Simulation summary

PBEsol predicts that the Co_In defect in bixbyite diindium trioxide (Ia-3, no. 206) (S6-symmetry In site, charge +1, N↑ − N↓ = 1) (remark: sensitive to a small gap between the defect's levels) has a Co–O bond-stretching stiffness for each of the 6 O atoms closest to Co of 3.4 eV/Å².